DFT results

- bare Cu(111) surface, ordered monolayer of the alkyne C10H18 (R-C≡CH → RCC* + ½ H2, R = octyl): optB88-vdW on rev-vdW-DF2 geometries (remark: this kind of calculation missed its lab check) packing density with the lowest energy per molecule (out of 3.64, 4.55 and 5.21) 3.64 molecules/nm²
- bare W(110) surface, ordered monolayer of the phosphonic acid C12H11O3P (R-PO(OH)2 → RPO3H* + ½ H2, R = biphenyl-4-yl): optB88-vdW on rev-vdW-DF2 geometries (remark: this kind of calculation missed its lab check) packing density with the lowest energy per molecule (out of 3.54, 4.04 and 4.72) 4.72 molecules/nm²
- bare monoclinic WO3(001), ordered monolayer of the alcohol C12H26O (R-OH → RO* + H*, R = dodecyl, H* on a surface anion): r²SCAN+rVV10 on rev-vdW-DF2 geometries (remark: this kind of calculation missed its lab check; at one density or more, protons moved, so the layer isn't quite the equation's product) packing density with the lowest energy per molecule (out of 1.84 and 3.69) 3.69 molecules/nm²
- bare Cu2O(111), ordered monolayer of the amine C18H39N (R-NH2 → RNH2*, R = octadecyl): r²SCAN+rVV10 on rev-vdW-DF2 geometries (remark: this kind of calculation missed its lab check; a non-stoichiometric surface may be more stable; at one density or more, not every molecule is bonded to the surface; at one density or more, includes a rearrangement of the surface) packing density with the lowest energy per molecule (out of 3.23 and 4.84) 3.23 molecules/nm²
- clean TiO<sub>2</sub> anatase (101), ordered monolayer of the phosphonic acid C2H7O3P (R-PO(OH)2 → RPO3H* + H*, R = ethyl, H* on a surface anion): rev-vdW-DF2 (remark: this kind of calculation missed its lab check; at one density or more, protons moved, so the layer isn't quite the equation's product) packing density with the lowest energy per molecule (out of 2.58, 3.45 and 5.17) 2.58 molecules/nm²
- hydroxylated α-Al<sub>2</sub>O<sub>3</sub>(0001) (15.3 bridging OH/nm²), ordered monolayer of the silanetriol C10H7F17O3Si (O-H* + R-Si(OH)3 → O-Si(OH)2R* + H2O, R = 1H,1H,2H,2H-perfluorodecyl): BEEF-vdW on rev-vdW-DF2 geometries (remark: this kind of calculation missed its lab check; the silanes aren't cross-linked) packing density with the lowest energy per molecule (out of 2.56 and 3.41) 2.56 molecules/nm²
- bare Mo(110), ordered monolayer of the alkyne C14H26 (R-C≡CH → RCC* + ½ H2, R = dodecyl): rev-vdW-DF2 (remark: this kind of calculation missed its lab check) packing density with the lowest energy per molecule (out of 3.58, 4.09 and 4.77) 3.58 molecules/nm²
- bare monoclinic HfO2(-111), ordered monolayer of the sulfonic acid C6H6O3S (R-SO3H → RSO3* + H*, R = phenyl, H* on a surface anion): optB88-vdW on rev-vdW-DF2 geometries (remark: this kind of calculation missed its lab check) packing density with the lowest energy per molecule (out of 2.29 and 4.58) 2.29 molecules/nm²
- bare Au(111) surface, ordered monolayer of the thiol C6HF5S (R-SH → RS* + ½ H2, R = pentafluorophenyl): optB88-vdW on rev-vdW-DF2 geometries (remark: this kind of calculation missed its lab check; without the metal adatoms that real thiolates bind; without the herringbone reconstruction) packing density with the lowest energy per molecule (out of 2.75, 3.43 and 3.92) 3.43 molecules/nm²
- bare Ru(0001) surface, ordered monolayer of the amine C6H7N (R-NH2 → RNH2*, R = phenyl): r²SCAN+rVV10 on rev-vdW-DF2 geometries (remark: this kind of calculation missed its lab check; at one density or more, not every molecule is bonded to the surface) packing density with the lowest energy per molecule (out of 3.17, 3.97 and 4.54) 3.17 molecules/nm²
- bare (100)-oriented TiN surface, ordered monolayer of the amine C6H7N (R-NH2 → RNH2*, R = phenyl): r²SCAN+rVV10 on rev-vdW-DF2 geometries (remark: this kind of calculation missed its lab check) packing density with the lowest energy per molecule (out of 3.2, 3.74 and 4.48) 3.20 molecules/nm²
- bare Ta(110) surface, ordered monolayer of the thiol C12H26S (R-SH → RS* + ½ H2, R = dodecyl): rev-vdW-DF2 (remark: this kind of calculation missed its lab check) packing density with the lowest energy per molecule (out of 3.72, 4.35 and 5.21) 3.72 molecules/nm²
- bare Co(0001), ordered monolayer of the alcohol C4H10O (R-OH → RO* + ½ H2, R = butyl): BEEF-vdW on rev-vdW-DF2 geometries (remark: this kind of calculation missed its lab check) packing density with the lowest energy per molecule (out of 3.81, 4.76 and 5.44) 3.81 molecules/nm²
- bare (10-10)-oriented GaN surface, ordered monolayer of the thiol C8H18S (R-SH → RS* + H*, R = octyl, H* on a surface anion): rev-vdW-DF2 (remark: this kind of calculation missed its lab check) packing density with the lowest energy per molecule (out of 2.43, 3.04 and 4.06) 3.04 molecules/nm²
- (0001)-oriented alpha-quartz SiO<sub>2</sub> substrate with 9.7 geminal surface hydroxyls per nm², ordered monolayer of the silanetriol C2H8O3Si (O-H* + R-Si(OH)3 → O-Si(OH)2R* + H2O, R = ethyl): BEEF-vdW on rev-vdW-DF2 geometries (remark: this kind of calculation missed its lab check; the silanes aren't cross-linked) packing density with the lowest energy per molecule (out of 3.25 and 4.87) 3.25 molecules/nm²